{"compound": "orthorhombic La₂MgNi₂", "space_group": "Cmmm, No. 65", "method": "r²SCAN", "spectral width of the hyperbolic regime [eV]": 0.00, "mean ε2 over 800–2500 nm (interband only, no Drude term)": 37}
{"compound": "orthorhombic CaYRh₂Zn", "space_group": "Imm2, No. 44", "method": "r²SCAN", "spectral width of the hyperbolic regime [eV]": 0.00, "mean ε2 over 800–2500 nm (interband only, no Drude term)": 27}
{"compound": "trigonal Ag₂GaAl₂", "space_group": "P3̄m1, No. 164", "method": "r²SCAN", "spectral width of the hyperbolic regime [eV]": 0.00, "mean ε2 over 800–2500 nm (interband only, no Drude term)": 97}
{"compound": "hexagonal Ti₄AlC₂Sb", "space_group": "P6̄m2, No. 187", "method": "r²SCAN", "spectral width of the hyperbolic regime [eV]": 0.00, "mean ε2 over 800–2500 nm (interband only, no Drude term)": 38}
{"compound": "tetragonal Ag₃FeO₄", "space_group": "I4̄2m, No. 121", "method": "r2SCAN+U", "spectral width of the hyperbolic regime [eV]": 0.00, "mean ε2 over 800–2500 nm (interband only, no Drude term)": 12}
{"compound": "monoclinic ZrAu₆Al", "space_group": "C2/m, No. 12", "method": "r²SCAN", "spectral width of the hyperbolic regime [eV]": 0.00, "mean ε2 over 800–2500 nm (interband only, no Drude term)": 46}
{"compound": "NiPtGa", "space_group": "P63/mmc", "method": "r²SCAN", "spectral width of the hyperbolic regime [eV]": 0.00, "mean ε2 over 800–2500 nm (interband only, no Drude term)": 32}
{"compound": "rhombohedral Sr₃Re₂O₉", "space_group": "R3̄m, No. 166", "method": "r²SCAN", "spectral width of the hyperbolic regime [eV]": 0.00, "mean ε2 over 800–2500 nm (interband only, no Drude term)": 7.3}
{"compound": "orthorhombic IrCuIn₂", "space_group": "Amm2, No. 38", "method": "r²SCAN", "spectral width of the hyperbolic regime [eV]": 0.00, "mean ε2 over 800–2500 nm (interband only, no Drude term)": 29}
{"compound": "tetragonal InGa₂Te₄", "space_group": "P4̄2m, No. 111", "method": "r2SCAN+rVV10", "spectral width of the hyperbolic regime [eV]": 0.00, "mean ε2 over 800–2500 nm (interband only, no Drude term)": 3.8}
{"compound": "tetragonal BaZn₃Al₄", "space_group": "P4/mmm, No. 123", "method": "r²SCAN", "spectral width of the hyperbolic regime [eV]": 0.00, "mean ε2 over 800–2500 nm (interband only, no Drude term)": 29}
{"compound": "PdPt6Zn2", "space_group": "C2/m", "method": "r²SCAN", "spectral width of the hyperbolic regime [eV]": 0.00, "mean ε2 over 800–2500 nm (interband only, no Drude term)": 49}